Simulation summary

crystal	space group	case	functional	remark	result
Ca2Zn3Ga4Al	P-4m2	neutral Zn interstitial, 30-atom cell	DFT-r2SCAN	-	maximum host-atom displacement Δr_max 0.700 Å
CuZnOS	P3m1	(11-20) surface, 8.3 Å film	DFT-PBEsol	-	average distance from each atom to its closest neighbor 1.991 Å; slab thickness between the outermost nuclei 7.500 Å; shortest interatomic distance 1.846 Å
HP2-S2Si	-	Cu_Si (site 2 of 3), sublattice concentration 1/12	DFT-r2SCAN	-	calculated largest eigenvalue gap in the neighborhood of the Fermi level 2.434 eV; calculated HOMO-LUMO gap 0.000 eV
Ge3OTi5	P6_3/mcm, No. 193	V_O^{0}, 36-atom supercell, referenced to the pure elements	DFT (LDA)	doubtful: it includes the strain energy of another functional's geometry	ΔEf 5.40 eV
PPt5Sc	P4/mmm, No. 123	Sc_Pt^{0} (11-fold site), simulation box of 28 atoms	DFT (LDA)	-	DOS within ~0.4 eV of EF 0.318 states/eV per atom
Ag2Ca4Ga	R-3m, No. 166	(10-11) face, 13.1 Å thick film	DFT-r2SCAN	-	average distance from each atom to its closest neighbor 3.065 Å; slab thickness between the outermost nuclei 12.00 Å; shortest interatomic distance 2.984 Å
Ti2In2N	R-3m	(11-20) surface, 7.8 Å film	DFT-r2SCAN	-	DOS within ~0.2 eV of EF 0.687 states/eV per atom
CoHfMnNb	F-43m, No. 216	(110) face, 4.3 Å thick film	PBEsol+SOC	-	magnetization M 0.49 μB per atom
ordered Mg0.25Cd0.25Hg0.5Se	I-42m, No. 121	Zn_Cd, sublattice concentration 1/4	DFT-PBEsol	-	substitutional energy -0.13 eV
I3Tl	Pnma, No. 62	(001) face, 9.6 Å thick film	optPBE-vdW	-	CBM depth below vacuum 4.42 eV
ordered ScTa0.5Nb0.5Ge	-	(001)-oriented film, approximately 15 Å thick, with Hf on the outermost Sc sites	DFT-PBEsol	-	DOS within ~0.2 eV of EF 1.022 states/eV per atom
AsGdOZn	P4/nmm, No. 129	(100) face, 5.9 Å thick film	DFT-PBEsol	-	CBM depth below vacuum 3.32 eV
LaRuSn3	I4mm, No. 107	Sb_Sn (6-fold site), sublattice concentration 1/15	DFT-r2SCAN	-	DOS within ~0.4 eV of EF 0.410 states/eV per atom
Se3Ti2	P2_1/m, No. 11	Ti_i^{0}, simulation box of 30 atoms	DFT-r2SCAN	-	maximum host-atom displacement Δr_max 0.195 Å
Cl3MnTl	Pnma, No. 62	-	HSE12s	-	magnetization M 1.00 μB per atom
PtS3SeZr	P3m1, No. 156	-	r²SCAN+D3(BJ)	-	calculated largest eigenvalue gap in the neighborhood of the Fermi level 0.543 eV; calculated HOMO-LUMO gap 0.543 eV